Task: estimate the PET-OMAD-S (machine-learned potential) result for CsVCl6 (space group R-3).
Answer: softest optical mode frequency at q = 0 (negative if unstable) 48.56 cm-1

Q: What does GGA-PBEsol give for LaFe2C2 (space group I4/mmm) (+1.5% biaxial strain in the (001) plane)?
A: The softest optical mode frequency at q = 0 (negative if unstable) is 102.1 cm-1.

Task: estimate the r²SCAN result for VPd2Ni (space group P4/mmm, No. 123) (on the lattice of VPd2Au).
Answer: softest optical mode frequency at q = 0 (negative if unstable) 78.47 cm-1

Task: estimate the rVV10 result for SnPtS2Te2 (space group P3m1, No. 156) (+1% biaxial strain in the (0001) plane) (remark: doubtful: it relaxed to a cell whose proportions differ from the given one's by over 8%).
Answer: softest optical mode frequency at q = 0 (negative if unstable) 26.45 cm-1